Computed values

formula & case & method & remark & result \\
\hline
an O vacancy near the interface of SiO2 on Si(001) (model 3) & 5.7 Å into the amorphous SiO2 from interface 1, total charge 0, reaction: Si-Si + a free H atom → Si• + H-Si, or a bridge of H & RPBE & one path at one site in one model; the start is hardly a minimum; not checked against measurements & initial-state energy referenced to the neutral site and a free hydrogen atom 0.12 eV \\
regular Si–O bond near the interface between amorphous SiO₂ and amorphous Al₂O₃ on top of it & 0.4 Å into the amorphous Al2O3 from interface 1, total charge 0, reaction: among the atoms of Si-O + a free H atom, a step that breaks Al-O, Al-O and Al-O and forms Al-O and O-H & DFT-HSE06 & one path at one site in one model; not checked against measurements & initial-state energy referenced to the neutral site and a free hydrogen atom 0.06 eV; final-state energy referenced to the neutral site and a free hydrogen atom 0.92 eV \\